Ge(111) with each topmost Ge atom capped by a single Cl, band of the Ge-Cl stretch of Cl bonded to Ge (mixed with the motion of the slab's own bonds; 9 modes per cell), 1.2 nm² surface cell | r2SCAN+rVV10 | lower end of the band's harmonic frequency range: 401 1/cm | highest harmonic frequency in the band: 435 1/cm
otherwise H-covered Si(110), band of the bend of SiH bonded to three Si (the higher in wavenumber of 2 such; 2 modes per cell) at the reacting site after the step Si2H6(g) → SiH3* + SiH3* (at two bonded surface atoms (bare Ge and bare Ge)), 1.3 nm² cell | r2SCAN+rVV10 (remark: the product may have lower forms) | lower end of the band's harmonic frequency range: 654 1/cm | highest harmonic frequency in the band: 659 1/cm
α-cristobalite SiO2(101) with 4.9 single silanols per nm², band of the bend of CH bonded to two C (mixed with the rock of CH3 bonded to O; the 2nd highest in wavenumber of 7 such; 2 modes per cell) at the reacting site after the step O-H* + SiPh(OMe)3 → O-SiPh(OMe)2* + MeOH, 1.6 nm² cell | r2SCAN+rVV10 (remark: such values missed their lab check in r2SCAN+rVV10; the product may have lower forms) | lower end of the band's harmonic frequency range: 1184 1/cm | highest harmonic frequency in the band: 1208 1/cm
β-phase Si3N4 (0001) surface with areal densities of 6.0 NH2/nm² and 6.0 NH/nm², band of the twist of NH2 bonded to Hf and Si (mixed with the rock of NH2 bonded to Hf and Si; 2 modes per cell) at the reacting site after the step N-H* + Hf(OMe)4 → N-Hf(OMe)3* + MeOH, 1.5 nm² surface cell | r2SCAN+rVV10 (remark: such values missed their lab check in r2SCAN+rVV10; the product may have lower forms) | lower end of the band's harmonic frequency range: 940 1/cm | highest harmonic frequency in the band: 956 1/cm
bare AlN(10-10), band of the antisymmetric deformation of CH3 bonded to Si (mixed with the antisymmetric deformation of CH3 bonded to Al and Si; 4 modes per cell) at the reacting site after the step SiMe3(NMe2) → SiMe3* + NMe2*, 0.9 nm² surface cell | r2SCAN+rVV10 (remark: the product may have lower forms) | lower end of the band's harmonic frequency range: 1415 1/cm | highest harmonic frequency in the band: 1470 1/cm
bare (0001)-oriented Ru, band of the rock of CH3 bonded to N (mixed with the antisymmetric deformation of CH3 bonded to N; the highest in wavenumber of 4 such; 4 modes per cell) at the reacting site after the step Hf(NMe2)4 → Hf(NMe2)3* + NMe2*, 1.0 nm² surface cell | r2SCAN+rVV10 (remark: such values missed their lab check in r2SCAN+rVV10; the product may have lower forms) | lower end of the band's harmonic frequency range: 1201 1/cm | highest harmonic frequency in the band: 1269 1/cm
hydroxylated monoclinic HfO2(-111), with 2.3 terminal OH and 2.3 bridging OH per nm², band of the antisymmetric deformation of CH3 bonded to Si (6 modes per cell) at the reacting site after the step O-H* + SiMe3Cl → O-SiMe3* + HCl, 1.3 nm² cell | r2SCAN+rVV10 (remark: such values missed their lab check in r2SCAN+rVV10; the product may have lower forms) | lower end of the band's harmonic frequency range: 1438 1/cm | highest harmonic frequency in the band: 1483 1/cm | harmonic frequency (E ⊥ surface): 1462 1/cm | harmonic frequency for in-plane polarization: 1455 1/cm
hydroxylated (10-10) surface of wurtzite ZnO (3.0 terminal OH/nm², 3.0 bridging OH/nm², 3.0 H2O/nm²), band of the bend of OH bonded to three Zn (the higher in wavenumber of 2 such; 4 modes per cell), 1.3 nm² surface cell | r2SCAN+rVV10 (remark: such values missed their lab check in r2SCAN+rVV10) | lower end of the band's harmonic frequency range: 1076 1/cm | highest harmonic frequency in the band: 1087 1/cm
surface-hydroxylated α-Al2O3(0001) with bridge-bonded OH at an areal density of 15.3 nm⁻², band of the symmetric C-H stretch of CH3 bonded to Si (3 modes per cell) at the reacting site after the step O-H* + SiMe3(NMe2) → O-SiMe3* + HNMe2, 1.4 nm² surface cell | r2SCAN+rVV10 (remark: such values missed their lab check in r2SCAN+rVV10; the product may have lower forms) | lower end of the band's harmonic frequency range: 2995 1/cm | highest harmonic frequency in the band: 3008 1/cm | harmonic frequency (E ⊥ surface): 3007 1/cm | harmonic frequency for in-plane polarization: 2996 1/cm